HfZrH4S4 [C2/m]; PET-OMAD-S+D3(BJ) (machine-learned potential) (remark: doubtful: the cell and its end members may not have kept one structure); ΔE_mix vs. C2/m HfH2S2 and C2/m ZrH2S2 0.370 meV/atom